Computed values

Formula, Symmetry, Case, Theory, Mean outward relaxation of the nearest neighbours around the defect [Å], Greatest distance moved by any host atom [Å]
ZnCdO₂, "P-4m2, No. 115", "V_O[0] (next to 4 Cd), periodic cell with 32 atoms", r²SCAN, -0.258, 0.258